Calculated properties

1. [Ni(C3H4N2)2(OH)(H2O)3]⁺ in aqueous solution, octahedral, triplet, ligand bound by 2 ring N, protonated at ring N ×2; ligand, in any protonation state: imidazole: B3LYP-D4/C-PCM with no outer waters O–H bond length for the most positively charged H 0.971 Å, zero-point vibrational energy 609.9 kJ/mol, coordination number of Ni 6
2. [La(H2PO4)2(H2O)7]⁺ in aqueous solution, tricapped trigonal prismatic, singlet, ligand bound by 2 phosphoryl O, protonated at phosphoryl O ×4; ligand, in any protonation state: phosphate: B3LYP-D4/C-PCM with no outer waters O–H bond length for the most positively charged H 0.973 Å, zero-point vibrational energy 646.3 kJ/mol, coordination number of La 9
3. aqueous-phase [Ce(C6H4O2)2(H2O)4]−, distorted dodecahedral, doublet, ligand bound by 4 phenolic O; ligand, in any protonation state: catecholate: B3LYP-D4/C-PCM with no outer waters O–H bond length for the most positively charged H 0.970 Å, zero-point vibrational energy 699.4 kJ/mol, coordination number of Ce 8
4. uncharged aqueous species [Sb(C2H4NO2)2(OH)(H2O)], distorted pentagonal pyramidal, singlet, ligand bound by 2 amine N and 2 carboxyl O; ligand, in any protonation state: glycinate: B3LYP-D4/C-PCM with no outer waters O–H bond length for the most positively charged H 0.971 Å, zero-point vibrational energy 463.8 kJ/mol, coordination number of Sb 6